Relaxed structures from a DFT study of Nb at the Σ5 (001) twist grain boundary in fcc Rh

They can include metastable forms and reference structures, such as a clean host or a free molecule. Learned potentials proposed many of the starting structures, and made any amorphous part.

A periodic cell (NbRh149), relaxed in r2SCAN with the first 20 atoms held:
150
Lattice="6.0093 6.0093 0 -6.0093 6.0093 0 -1.7949 2.9904 29.013" pbc="T T T"
Rh 1.199 3.612 0.053
Rh 1.199 9.621 0.053
Rh -1.803 6.61 1.849
Rh 4.206 6.611 1.849
Rh 0.623 1.818 2.097
Rh -0.586 4.186 2.097
Rh -4.228 5.393 2.096
Rh 1.781 5.392 2.096
Rh 0.623 7.827 2.097
Rh -3.02 9.035 2.098
Rh 2.989 9.035 2.098
Rh -0.586 10.195 2.097
Rh -1.814 4.178 28.816
Rh -4.18 5.386 28.814
Rh -3.021 7.82 28.818
Rh 2.988 7.82 28.818
Rh -5.389 9.029 28.817
Rh 0.62 9.029 28.817
Rh -1.814 10.187 28.816
Rh -4.18 11.394 28.814
Rh -1.208 2.39 3.911
Rh -2.402 4.821 3.913
Rh 3.607 4.821 3.913
Rh -0.014 6.011 3.914
Rh -3.597 7.205 3.913
Rh 2.412 7.205 3.915
Rh -1.208 8.399 3.911
Rh -0.015 12.021 3.913
Rh 1.201 3.605 3.952
Rh 1.201 9.614 3.951
Rh 0.596 1.794 5.823
Rh -0.613 4.207 5.823
Rh -4.209 5.413 5.828
Rh 1.801 5.413 5.83
Rh -1.807 6.607 5.824
Rh 4.203 6.607 5.825
Rh 0.596 7.802 5.824
Rh -3 9.01 5.822
Rh 3.007 9.009 5.823
Rh -0.612 10.215 5.823
Rh -1.202 2.4 7.718
Rh 1.192 3.601 7.727
Rh -2.416 4.799 7.721
Rh -0.007 6.006 7.725
Rh -3.606 7.212 7.723
Rh 2.404 7.214 7.725
Rh -1.202 8.409 7.721
Rh 1.19 9.613 7.728
Rh -2.416 10.809 7.721
Rh -0.006 12.016 7.721
Rh -0.61 4.204 9.62
Rh -4.215 5.409 9.623
Rh 1.794 5.404 9.621
Rh -1.814 6.599 9.617
Rh 4.199 6.597 9.616
Rh -5.41 7.803 9.622
Rh 0.599 7.808 9.627
Rh -3.023 9.013 9.62
Rh 2.989 9.013 9.624
Rh -0.607 10.221 9.623
Rh -1.214 2.398 11.496
Rh 1.193 3.601 11.531
Rh -2.418 4.808 11.535
Rh 0.001 5.991 11.523
Rh -3.62 7.19 11.543
Rh 2.393 7.191 11.523
Rh -1.237 8.418 11.486
Rh 1.2 9.643 11.527
Rh -2.424 10.812 11.537
Rh 0.002 12.015 11.539
Rh -1.783 6.617 13.349
Rh 4.21 6.625 13.346
Rh 0.585 7.818 13.319
Rh -0.633 4.179 13.354
Rh -5.439 7.832 13.366
Rh -2.993 8.985 13.366
Rh 3.004 8.978 13.354
Rh -0.632 10.202 13.361
Rh -4.206 5.401 13.6
Rh 1.791 5.398 13.59
Rh -1.229 2.357 15.412
Rh -1.172 8.411 15.411
Nb 1.246 7.202 15.584
Rh 0.027 4.823 15.652
Rh -2.382 6.016 15.659
Rh -4.769 7.192 15.655
Rh -3.647 9.641 15.652
Rh 2.415 9.651 15.662
Rh 0.065 10.813 15.652
Rh -2.395 11.969 15.65
Rh -1.782 4.198 17.483
Rh -4.179 5.409 17.523
Rh 1.813 5.412 17.516
Rh -0.575 6.637 17.463
Rh -2.974 7.82 17.477
Rh 3.032 7.808 17.471
Rh -5.412 9.007 17.482
Rh 0.611 9.004 17.48
Rh -1.785 10.195 17.482
Rh -0.589 12.621 17.472
Rh -1.164 2.411 19.411
Rh 0.007 4.809 19.389
Rh -2.405 6 19.418
Rh -4.796 7.218 19.395
Rh 1.214 7.217 19.391
Rh -1.182 8.406 19.392
Rh -3.579 9.586 19.405
Rh 2.419 9.601 19.392
Rh -0.003 10.834 19.406
Rh -2.384 12.022 19.385
Rh -1.795 4.203 21.293
Rh -4.195 5.405 21.296
Rh 1.817 5.408 21.29
Rh -0.583 6.607 21.291
Rh -2.991 7.806 21.294
Rh 3.018 7.804 21.287
Rh -5.397 9.018 21.293
Rh 0.612 9.015 21.287
Rh -1.796 10.214 21.29
Rh -0.585 12.616 21.297
Rh 0.015 4.803 23.193
Rh -2.391 6.002 23.192
Rh -4.798 7.214 23.197
Rh 1.211 7.213 23.191
Rh -7.208 8.406 23.187
Rh -1.198 8.41 23.187
Rh -3.598 9.612 23.188
Rh 2.414 9.609 23.191
Rh 0.019 10.812 23.189
Rh -2.392 12.008 23.193
Rh -1.785 4.203 25.092
Rh -4.198 5.411 25.09
Rh -0.594 6.607 25.085
Rh -2.995 7.802 25.087
Rh 3.016 7.799 25.086
Rh -5.41 9.006 25.09
Rh 0.602 9.007 25.087
Rh -1.786 10.212 25.092
Rh -4.201 11.42 25.088
Rh -0.593 12.613 25.087
Rh 0.003 4.816 27.002
Rh -2.384 6.009 27
Rh -4.814 7.201 27.001
Rh 1.195 7.201 26.999
Rh -7.202 8.392 27.002
Rh -1.191 8.394 27.001
Rh -3.601 9.608 26.963
Rh 2.411 9.608 26.963
Rh 0.004 10.824 27.001
Rh -2.385 12.017 27

A periodic cell (NbRh149), relaxed in r2SCAN with the first 20 atoms held:
150
Lattice="6.0093 6.0093 0 -6.0093 6.0093 0 -1.7949 2.9904 29.013" pbc="T T T"
Rh 1.199 3.612 0.053
Rh 1.199 9.621 0.053
Rh -1.803 6.61 1.849
Rh 4.206 6.611 1.849
Rh 0.623 1.818 2.097
Rh -0.586 4.186 2.097
Rh -4.228 5.393 2.096
Rh 1.781 5.392 2.096
Rh 0.623 7.827 2.097
Rh -3.02 9.035 2.098
Rh 2.989 9.035 2.098
Rh -0.586 10.195 2.097
Rh -1.814 4.178 28.816
Rh -4.18 5.386 28.814
Rh -3.021 7.82 28.818
Rh 2.988 7.82 28.818
Rh -5.389 9.029 28.817
Rh 0.62 9.029 28.817
Rh -1.814 10.187 28.816
Rh -4.18 11.394 28.814
Rh -1.203 2.392 3.912
Rh -2.399 4.821 3.915
Rh 3.613 4.824 3.914
Rh -0.008 6.013 3.915
Rh -3.59 7.209 3.91
Rh 2.418 7.207 3.914
Rh -1.202 8.398 3.913
Rh -0.009 12.025 3.916
Rh 1.209 3.609 3.953
Rh 1.207 9.616 3.952
Rh 0.606 1.8 5.824
Rh -0.601 4.211 5.824
Rh -4.198 5.42 5.826
Rh 1.813 5.419 5.834
Rh -1.795 6.612 5.824
Rh 4.213 6.612 5.83
Rh 0.608 7.808 5.829
Rh -2.988 9.015 5.823
Rh 3.02 9.014 5.829
Rh -0.602 10.222 5.823
Rh -1.188 2.406 7.727
Rh 1.198 3.591 7.716
Rh -2.39 4.826 7.709
Rh 0.013 6.014 7.728
Rh -3.59 7.222 7.726
Rh 2.419 7.221 7.732
Rh -1.201 8.428 7.708
Rh 1.208 9.619 7.732
Rh -2.401 10.818 7.729
Rh 0.028 12.013 7.713
Rh -0.585 4.219 9.629
Rh -4.197 5.414 9.626
Rh 1.822 5.42 9.628
Rh -1.791 6.602 9.619
Rh 4.213 6.615 9.625
Rh -5.384 7.822 9.627
Rh 0.626 7.814 9.621
Rh -2.991 9.023 9.63
Rh 3.005 9.016 9.632
Rh -0.588 10.231 9.63
Rh -1.189 2.414 11.503
Rh 1.247 3.649 11.544
Rh -2.422 4.802 11.54
Rh 0.035 6.017 11.546
Rh -3.591 7.206 11.538
Rh -1.165 8.389 11.504
Rh 1.219 9.624 11.546
Rh 0.014 12.047 11.545
Nb 2.433 7.191 11.62
Rh -2.388 10.834 11.551
Rh -0.594 4.203 13.355
Rh -1.777 6.619 13.368
Rh 4.288 6.635 13.402
Rh 0.583 7.85 13.381
Rh -5.388 7.863 13.362
Rh -2.954 8.99 13.365
Rh 3.061 9.043 13.377
Rh -0.603 10.199 13.362
Rh -4.211 5.418 13.612
Rh 1.817 5.392 13.601
Rh -1.215 2.397 15.422
Rh -1.238 8.402 15.448
Rh -0.002 4.813 15.668
Rh -2.437 5.967 15.656
Rh -4.802 7.178 15.659
Rh 1.203 7.174 15.665
Rh -3.643 9.607 15.664
Rh 2.346 9.606 15.672
Rh -0.006 10.826 15.666
Rh -2.44 11.981 15.669
Rh -1.819 4.177 17.478
Rh -4.225 5.393 17.517
Rh 1.783 5.389 17.52
Rh -0.622 6.605 17.479
Rh -3.01 7.798 17.483
Rh 3.001 7.799 17.48
Rh -5.437 8.994 17.482
Rh 0.568 8.991 17.485
Rh -1.817 10.188 17.483
Rh -0.619 12.62 17.479
Rh -1.215 2.388 19.395
Rh -0.024 4.79 19.394
Rh -2.411 5.998 19.393
Rh -4.821 7.204 19.395
Rh 1.187 7.202 19.395
Rh -1.213 8.398 19.396
Rh -3.616 9.592 19.395
Rh 2.393 9.593 19.392
Rh -0.022 10.802 19.394
Rh -2.408 12.007 19.392
Rh -1.817 4.194 21.29
Rh -4.216 5.396 21.293
Rh 1.793 5.396 21.292
Rh -0.604 6.598 21.294
Rh -3.014 7.793 21.291
Rh 2.995 7.793 21.29
Rh -5.419 9.005 21.29
Rh 0.591 9.007 21.29
Rh -1.817 10.203 21.29
Rh -0.605 12.606 21.296
Rh 0 4.796 23.191
Rh -2.409 5.992 23.192
Rh -4.815 7.205 23.192
Rh 1.195 7.206 23.191
Rh -7.224 8.401 23.187
Rh -1.214 8.401 23.187
Rh -3.612 9.602 23.189
Rh 2.397 9.603 23.189
Rh -0.001 10.805 23.192
Rh -2.409 12.001 23.192
Rh -1.796 4.197 25.088
Rh -4.212 5.406 25.088
Rh -0.605 6.6 25.086
Rh -3.006 7.794 25.087
Rh 3.004 7.795 25.087
Rh -5.419 9.001 25.088
Rh 0.59 9.001 25.089
Rh -1.797 10.207 25.088
Rh -4.212 11.416 25.088
Rh -0.605 12.609 25.085
Rh -0.002 4.812 27
Rh -2.39 6.005 26.999
Rh -4.82 7.198 27
Rh 1.189 7.198 27
Rh -7.207 8.391 27.001
Rh -1.197 8.391 27.001
Rh -3.604 9.606 26.962
Rh 2.405 9.606 26.962
Rh -0.002 10.822 27.001
Rh -2.39 12.014 26.999

A periodic cell (NbRh149), relaxed in r2SCAN with the first 20 atoms held:
150
Lattice="6.0093 6.0093 0 -6.0093 6.0093 0 -1.7949 2.9904 29.013" pbc="T T T"
Rh 1.199 3.612 0.053
Rh 1.199 9.621 0.053
Rh -1.803 6.61 1.849
Rh 4.206 6.611 1.849
Rh 0.623 1.818 2.097
Rh -0.586 4.186 2.097
Rh -4.228 5.393 2.096
Rh 1.781 5.392 2.096
Rh 0.623 7.827 2.097
Rh -3.02 9.035 2.098
Rh 2.989 9.035 2.098
Rh -0.586 10.195 2.097
Rh -1.814 4.178 28.816
Rh -4.18 5.386 28.814
Rh -3.021 7.82 28.818
Rh 2.988 7.82 28.818
Rh -5.389 9.029 28.817
Rh 0.62 9.029 28.817
Rh -1.814 10.187 28.816
Rh -4.18 11.394 28.814
Rh -1.207 2.387 3.913
Rh -2.399 4.818 3.91
Rh 3.61 4.819 3.914
Rh -0.01 6.007 3.915
Rh -3.591 7.203 3.915
Rh 2.416 7.202 3.914
Rh -1.205 8.398 3.912
Rh -0.012 12.018 3.915
Rh 1.204 3.604 3.953
Rh 1.203 9.615 3.953
Rh 0.603 1.789 5.822
Rh -0.607 4.2 5.823
Rh -4.201 5.411 5.827
Rh 1.807 5.409 5.834
Rh -1.8 6.604 5.824
Rh 4.209 6.601 5.83
Rh 0.601 7.798 5.824
Rh -2.995 9.006 5.828
Rh 3.012 9.005 5.821
Rh -0.607 10.21 5.829
Rh -1.183 2.411 7.707
Rh 1.2 3.598 7.732
Rh -2.407 4.793 7.725
Rh -0.016 6.008 7.713
Rh -3.607 7.191 7.714
Rh 2.413 7.205 7.728
Rh -1.195 8.406 7.728
Rh 1.219 9.596 7.712
Rh -2.407 10.803 7.73
Rh 0.002 12.006 7.729
Rh -0.596 4.194 9.63
Rh -4.205 5.401 9.626
Rh 1.812 5.39 9.628
Rh -1.796 6.588 9.621
Rh 4.205 6.589 9.616
Rh -5.397 7.8 9.63
Rh 0.612 7.797 9.628
Rh -3.003 9.008 9.631
Rh 2.994 9.003 9.625
Rh -0.603 10.217 9.632
Rh -1.23 2.367 11.504
Rh -2.408 4.795 11.538
Rh 0.04 5.968 11.542
Rh -3.581 7.197 11.544
Rh 2.407 7.176 11.545
Rh -1.195 8.4 11.503
Rh 1.194 9.638 11.542
Rh 0.005 12.006 11.544
Rh 1.216 3.594 11.554
Nb -2.424 10.79 11.62
Rh -0.628 4.16 13.367
Rh -1.758 6.59 13.361
Rh 4.239 6.631 13.381
Rh -5.43 7.819 13.363
Rh 0.593 7.809 13.355
Rh -2.98 8.933 13.401
Rh 3.011 8.988 13.366
Rh -0.575 10.163 13.377
Rh -4.199 5.414 13.612
Rh 1.783 5.396 13.602
Rh -1.2 2.434 15.447
Rh -1.197 8.421 15.422
Rh 0.007 4.838 15.667
Rh -2.421 5.999 15.662
Rh -4.783 7.212 15.659
Rh 1.222 7.208 15.662
Rh -3.631 9.648 15.669
Rh 2.375 9.645 15.657
Rh 0.004 10.867 15.675
Rh -2.425 12.013 15.67
Rh -1.804 4.207 17.483
Rh -4.207 5.422 17.518
Rh 1.797 5.424 17.52
Rh -0.605 6.636 17.48
Rh -2.991 7.826 17.48
Rh 3.013 7.83 17.48
Rh -5.421 9.022 17.484
Rh 0.587 9.024 17.48
Rh -1.803 10.214 17.48
Rh -0.608 12.649 17.483
Rh -1.202 2.412 19.396
Rh -0.01 4.814 19.395
Rh -2.396 6.02 19.393
Rh -4.81 7.227 19.395
Rh 1.198 7.229 19.396
Rh -1.202 8.422 19.396
Rh -3.605 9.616 19.393
Rh 2.406 9.618 19.394
Rh -0.009 10.824 19.392
Rh -2.398 12.03 19.393
Rh -1.808 4.213 21.291
Rh -4.206 5.415 21.293
Rh 1.803 5.415 21.292
Rh -0.596 6.616 21.295
Rh -3.004 7.812 21.291
Rh 3.006 7.812 21.29
Rh -5.41 9.025 21.29
Rh 0.6 9.025 21.29
Rh -1.807 10.222 21.29
Rh -0.595 12.625 21.295
Rh 0.006 4.81 23.192
Rh -2.402 6.007 23.192
Rh -4.807 7.22 23.192
Rh 1.203 7.22 23.191
Rh -7.216 8.415 23.187
Rh -1.207 8.416 23.188
Rh -3.605 9.618 23.189
Rh 2.405 9.617 23.189
Rh 0.007 10.819 23.192
Rh -2.401 12.016 23.192
Rh -1.792 4.207 25.088
Rh -4.207 5.416 25.088
Rh -0.6 6.61 25.086
Rh -3.001 7.805 25.086
Rh 3.009 7.805 25.087
Rh -5.414 9.011 25.089
Rh 0.595 9.011 25.088
Rh -1.791 10.217 25.088
Rh -4.206 11.425 25.088
Rh -0.6 12.62 25.086
Rh 0 4.818 27.001
Rh -2.388 6.01 26.999
Rh -4.817 7.203 27
Rh 1.192 7.203 27
Rh -7.204 8.396 27.001
Rh -1.195 8.396 27.001
Rh -3.602 9.611 26.962
Rh 2.407 9.611 26.962
Rh 0 10.827 27.001
Rh -2.388 12.019 26.999

A slab (NbRh149), relaxed in r2SCAN with the first 20 atoms held:
150
Lattice="6.0093 6.0093 0 -6.0093 6.0093 0 0 0 39.71" pbc="T T F"
Rh 0.605 3.029 19.661
Rh -1.831 4.188 19.656
Rh 4.178 4.187 19.656
Rh -4.195 5.39 19.652
Rh 1.814 5.39 19.652
Rh -3.036 7.826 19.664
Rh 2.973 7.825 19.664
Rh 0.605 9.038 19.661
Rh -0.605 6.606 19.913
Rh 5.404 6.606 19.913
Rh -3.582 3.59 21.702
Rh 2.427 3.589 21.702
Rh -1.147 4.804 21.945
Rh -2.357 7.175 21.948
Rh 3.652 7.175 21.948
Rh -1.147 10.813 21.945
Rh 0.012 2.368 21.956
Rh -4.791 6.016 21.954
Rh 1.218 6.016 21.954
Rh 0.012 8.377 21.956
Rh 1.191 1.2 6.488
Rh -1.213 2.402 6.488
Rh 2.393 3.604 6.488
Rh -0.01 4.806 6.488
Rh -2.414 6.008 6.488
Rh 3.596 6.008 6.488
Rh 1.191 7.21 6.488
Rh -1.213 8.412 6.488
Rh 2.393 9.614 6.488
Rh -0.011 10.816 6.488
Rh 0.591 3.003 8.309
Rh -1.814 4.206 8.309
Rh 4.196 4.206 8.309
Rh -4.217 5.407 8.31
Rh 1.792 5.407 8.31
Rh -0.611 6.609 8.31
Rh 5.398 6.609 8.31
Rh -3.015 7.811 8.31
Rh 2.994 7.811 8.31
Rh 0.591 9.012 8.309
Rh 1.191 1.199 10.217
Rh -1.212 2.403 10.217
Rh 2.393 3.604 10.215
Rh -0.012 4.806 10.217
Rh -2.414 6.009 10.217
Rh 3.596 6.009 10.217
Rh 1.191 7.209 10.217
Rh -1.211 8.412 10.217
Rh 2.393 9.614 10.215
Rh -0.011 10.815 10.217
Rh 0.59 3.004 12.125
Rh -1.813 4.205 12.125
Rh 4.197 4.205 12.125
Rh -4.217 5.408 12.125
Rh 1.792 5.408 12.125
Rh -0.611 6.609 12.129
Rh 5.398 6.609 12.13
Rh -3.015 7.81 12.125
Rh 2.994 7.81 12.125
Rh 0.59 9.013 12.125
Rh 1.192 1.207 14.023
Rh -1.218 2.402 14.024
Rh 2.393 3.605 14.021
Rh -0.005 4.807 14.024
Rh -2.414 6.002 14.024
Rh 3.595 6.002 14.024
Rh 1.192 7.216 14.024
Rh -1.218 8.412 14.024
Rh 2.393 9.614 14.021
Rh -0.005 10.816 14.024
Rh 0.582 3.001 15.923
Rh -1.805 4.207 15.922
Rh 4.204 4.207 15.922
Rh -4.219 5.416 15.923
Rh 1.791 5.416 15.923
Rh -0.612 6.61 15.922
Rh 5.398 6.61 15.921
Rh -3.013 7.804 15.923
Rh 2.997 7.804 15.923
Rh 0.582 9.011 15.922
Rh 1.179 1.197 17.841
Rh -1.208 2.391 17.84
Rh 2.392 3.603 17.8
Rh -0.015 4.819 17.837
Rh -2.4 6.013 17.839
Rh 3.61 6.013 17.839
Rh 1.179 7.207 17.841
Rh -1.208 8.4 17.84
Rh 2.393 9.613 17.8
Rh -0.015 10.829 17.837
Rh -0.57 0.582 23.807
Rh -1.782 2.992 23.773
Rh 0.644 4.186 23.772
Rh -2.976 5.379 23.77
Rh 3.032 5.382 23.772
Rh -0.57 6.591 23.809
Rh -4.171 7.806 23.776
Rh 1.838 7.809 23.774
Rh -1.785 9.001 23.771
Rh 0.642 10.195 23.774
Rh 0.033 2.394 25.686
Rh -3.574 3.589 25.685
Rh 2.436 3.589 25.685
Rh -1.173 4.783 25.688
Rh -4.769 5.988 25.685
Rh 1.24 5.989 25.689
Rh -2.379 7.196 25.689
Rh 3.63 7.198 25.686
Rh 0.032 8.403 25.689
Rh -1.174 10.792 25.685
Rh -0.57 0.584 27.592
Rh -1.78 2.967 27.57
Rh 0.632 4.199 27.587
Rh -2.965 5.392 27.587
Rh 3.056 5.384 27.57
Rh -0.57 6.593 27.589
Rh -4.196 7.803 27.57
Rh 1.825 7.795 27.587
Rh -1.772 8.987 27.587
Rh 0.64 10.22 27.571
Rh 0.041 2.388 29.497
Rh -3.574 3.589 29.493
Rh 2.435 3.589 29.493
Rh -1.165 4.798 29.497
Rh -4.774 5.982 29.497
Rh 1.227 5.998 29.498
Rh -2.367 7.189 29.498
Rh 3.635 7.204 29.497
Rh 0.026 8.389 29.497
Rh -1.18 10.798 29.497
Rh -0.57 0.584 31.392
Rh -1.739 3.014 31.402
Rh 0.641 4.191 31.401
Rh -2.972 5.382 31.402
Rh 3.01 5.423 31.402
Rh -4.15 7.763 31.402
Rh 1.833 7.805 31.402
Rh -1.781 8.995 31.401
Rh 0.599 10.172 31.402
Nb -0.57 6.593 31.521
Rh 0.061 2.368 33.218
Rh -3.575 3.588 33.224
Rh 2.435 3.589 33.223
Rh 4.808 4.809 33.218
Rh -4.797 5.962 33.218
Rh 3.657 7.224 33.218
Rh -1.165 4.77 33.265
Rh 1.252 5.998 33.267
Rh -2.392 7.188 33.267
Rh 0.025 8.416 33.265

A slab (NbRh149), relaxed in r2SCAN with the first 20 atoms held:
150
Lattice="6.0093 6.0093 0 -6.0093 6.0093 0 0 0 39.71" pbc="T T F"
Rh 0.605 3.029 19.661
Rh -1.831 4.188 19.656
Rh 4.178 4.187 19.656
Rh -4.195 5.39 19.652
Rh 1.814 5.39 19.652
Rh -3.036 7.826 19.664
Rh 2.973 7.825 19.664
Rh 0.605 9.038 19.661
Rh -0.605 6.606 19.913
Rh 5.404 6.606 19.913
Rh -3.582 3.59 21.702
Rh 2.427 3.589 21.702
Rh -1.147 4.804 21.945
Rh -2.357 7.175 21.948
Rh 3.652 7.175 21.948
Rh -1.147 10.813 21.945
Rh 0.012 2.368 21.956
Rh -4.791 6.016 21.954
Rh 1.218 6.016 21.954
Rh 0.012 8.377 21.956
Rh 1.191 1.201 6.489
Rh -1.212 2.403 6.489
Rh 2.393 3.605 6.49
Rh -0.01 4.807 6.489
Rh -2.414 6.009 6.489
Rh 3.596 6.009 6.489
Rh 1.191 7.21 6.489
Rh -1.212 8.412 6.489
Rh 2.393 9.614 6.49
Rh -0.01 10.816 6.489
Rh 0.591 3.004 8.311
Rh -1.814 4.206 8.31
Rh 4.196 4.206 8.31
Rh -4.217 5.407 8.311
Rh 1.792 5.408 8.311
Rh -0.611 6.609 8.311
Rh 5.398 6.609 8.311
Rh -3.015 7.811 8.311
Rh 2.994 7.811 8.311
Rh 0.591 9.013 8.311
Rh 1.191 1.2 10.218
Rh -1.212 2.403 10.218
Rh 2.393 3.605 10.216
Rh -0.011 4.806 10.218
Rh -2.414 6.01 10.218
Rh 3.596 6.01 10.218
Rh 1.191 7.209 10.218
Rh -1.212 8.412 10.218
Rh 2.393 9.614 10.216
Rh -0.011 10.816 10.218
Rh 0.59 3.004 12.126
Rh -1.813 4.206 12.126
Rh 4.197 4.206 12.126
Rh -4.217 5.409 12.126
Rh 1.792 5.409 12.126
Rh -0.611 6.61 12.13
Rh 5.398 6.61 12.13
Rh -3.015 7.81 12.126
Rh 2.994 7.811 12.126
Rh 0.59 9.013 12.126
Rh 1.192 1.207 14.024
Rh -1.218 2.403 14.025
Rh 2.393 3.605 14.021
Rh -0.005 4.807 14.025
Rh -2.414 6.002 14.024
Rh 3.595 6.002 14.024
Rh 1.192 7.217 14.024
Rh -1.218 8.412 14.025
Rh 2.393 9.614 14.021
Rh -0.005 10.817 14.025
Rh 0.582 3.001 15.923
Rh -1.805 4.207 15.922
Rh 4.204 4.207 15.922
Rh -4.219 5.416 15.924
Rh 1.791 5.416 15.924
Rh -0.612 6.61 15.922
Rh 5.398 6.61 15.922
Rh -3.013 7.804 15.924
Rh 2.997 7.804 15.924
Rh 0.582 9.011 15.923
Rh 1.179 1.198 17.842
Rh -1.208 2.391 17.84
Rh 2.393 3.603 17.8
Rh -0.014 4.819 17.837
Rh -2.4 6.013 17.839
Rh 3.609 6.013 17.839
Rh 1.179 7.207 17.841
Rh -1.208 8.4 17.84
Rh 2.392 9.613 17.8
Rh -0.015 10.829 17.837
Rh -0.57 0.584 23.809
Rh -1.785 2.992 23.769
Rh 0.646 4.186 23.772
Rh -2.978 5.378 23.769
Rh 3.034 5.381 23.771
Rh -0.571 6.59 23.81
Rh -4.169 7.808 23.773
Rh 1.837 7.809 23.775
Rh -1.785 9.001 23.77
Rh 0.642 10.196 23.771
Rh 0.035 2.396 25.686
Rh -3.576 3.588 25.687
Rh 2.437 3.59 25.686
Rh -1.172 4.781 25.685
Rh -4.768 5.99 25.68
Rh 1.241 5.99 25.686
Rh -2.378 7.193 25.687
Rh 3.629 7.197 25.685
Rh 0.031 8.403 25.685
Rh -1.175 10.795 25.687
Rh -0.569 0.583 27.582
Rh -1.772 2.982 27.581
Rh 0.635 4.195 27.589
Rh -2.968 5.392 27.579
Rh 3.042 5.394 27.589
Rh -0.57 6.591 27.592
Rh -4.182 7.795 27.579
Rh 1.826 7.796 27.588
Rh -1.772 8.992 27.58
Rh 0.633 10.206 27.578
Rh 0.02 2.368 29.476
Rh -3.563 3.608 29.472
Rh 2.431 3.591 29.491
Rh -1.169 4.794 29.495
Rh -4.776 5.992 29.493
Rh 1.234 5.992 29.497
Rh -2.393 7.205 29.476
Rh 3.634 7.191 29.495
Rh 0.035 8.395 29.495
Rh -1.152 10.789 29.476
Rh -0.57 0.598 31.398
Rh -1.772 2.989 31.388
Rh 0.644 4.203 31.419
Rh -2.975 5.379 31.396
Rh 3.02 5.403 31.42
Rh -0.556 6.582 31.421
Rh -4.161 7.796 31.397
Rh 1.823 7.78 31.419
Rh -1.772 8.999 31.387
Rh 0.619 10.197 31.396
Rh 0.051 2.402 33.23
Rh 2.436 3.606 33.246
Rh -1.155 4.79 33.244
Rh -4.777 5.992 33.201
Rh -2.358 7.176 33.231
Rh 3.622 7.197 33.245
Rh 0.03 8.379 33.246
Rh 2.416 9.584 33.23
Rh -1.184 10.819 33.231
Nb 1.232 5.993 33.28
